First-principles data

| Crystal | Case | Method | Remark | Result |
|---|---|---|---|---|
| β-Si₃N₄ (0001) facet functionalized with NH₂ at 6.0/nm² and NH at 6.0/nm² | Cl atom (in C3H7Cl2Si; bonded to Si; one of 2 alike) of the adsorbed product of the step N-H* + Si(nPr)Cl3 → N-Si(nPr)Cl2* + HCl, coverage 0.67 per nm² | r2SCAN ΔSCF on r2SCAN+rVV10 geometries | not checked against measurements; the product may have lower forms | core-level Cl 2p3/2 binding-energy shift (relative to Cl bonded to Si in gaseous Si(nPr)Cl3) -2.17 eV; initial-state part of the Cl 2p3/2 shift (relative to Cl bonded to Si in gaseous Si(nPr)Cl3) -1.15 eV; final-state (screening) part of the Cl 2p3/2 shift (relative to Cl bonded to Si in gaseous Si(nPr)Cl3) -1.02 eV |
| SiH₃N(CH₃)₂* → N(CH₃)₂* + SiH₃* on W(110) | - | RPBE//rev-vdW-DF2 | not checked against measurements | ΔE_rxn (species adsorbed separately) -0.14 eV |